Computed values

SiMe3Cl adsorbed on amorphous SiO2 with 4.1 F per nm², coverage 0.69 per nm², intact
functional: ωB97M-V//r²SCAN+rVV10
remark: not checked against measurements; one small patch, and a learned potential made the glass; the surface is metastable, as it has a lower form
adsorption energy E$_{ads}$ (negative = exothermic): -0.58 eV